Simulation summary

Compound & Space group & Method & Bulk modulus K [GPa] \\
\hline
Ni2PdPt3Sb6 & R-3 & MACE-MPA-0 (machine-learned potential) & 112 \\